Computed values

Formula  Space group  Case  Method  Result
Mn₂N  P6₃/mmc  -  PBEsol  density of electronic states g(E) within roughly 0.2 eV on either side of the Fermi level 0.858 states/eV per atom; GH 205.8 GPa; isotropic Young's modulus in the Voigt–Reuss–Hill (VRH) scheme 517.0 GPa; elastic modulus C11 623.4 GPa; elastic modulus C12 175.1 GPa; elastic modulus C13 216.4 GPa
Lu3HfPd4  Cm  +0.8% uniaxial strain along [001]  r2SCAN+SOC  density of electronic states g(E) within roughly 0.2 eV on either side of the Fermi level 0.547 states/eV per atom
Hf2ZrIn  P4/mmm  -  HISS  density of electronic states g(E) within roughly 0.2 eV on either side of the Fermi level 0.573 states/eV per atom; mean Fermi velocity ⟨vF⟩ 3.754 10⁵ m/s
VW3  Immm  -  r2SCAN  density of electronic states g(E) within roughly 0.2 eV on either side of the Fermi level 0.393 states/eV per atom; mean Fermi velocity ⟨vF⟩ 7.105 10⁵ m/s; direction-averaged Drude plasma frequency 6.546 eV; product of resistivity and electron mean free path, averaged over directions 10.07 10⁻¹⁶ Ω m²; energy per atom referenced to the Fm3̄m structure 6.25 meV per atom
ordered W₀.₅Mo₀.₅Pt₂  P4/mmm  +2.4% axial strain in the [001] direction  OFR2  density of electronic states g(E) within roughly 0.2 eV on either side of the Fermi level 0.660 states/eV per atom; uniaxial stress (tension positive) 7.147 GPa
Ag2NiCu  P4/mmm  -  PBEsol  density of electronic states g(E) within roughly 0.2 eV on either side of the Fermi level 0.563 states/eV per atom; mean Fermi velocity ⟨vF⟩ 5.196 10⁵ m/s; GH 44.97 GPa; isotropic Young's modulus in the Voigt–Reuss–Hill (VRH) scheme 122.7 GPa; elastic modulus C11 207.7 GPa; elastic modulus C12 103.1 GPa
La₂Sc₃P₄As  Imm2  +0.8% isotropic strain within the (010) plane  SCAN  density of electronic states g(E) within roughly 0.2 eV on either side of the Fermi level 0.079 states/eV per atom
NbPt₂Ge₃  Pm  -  MS-PBEl  density of electronic states g(E) within roughly 0.2 eV on either side of the Fermi level 0.403 states/eV per atom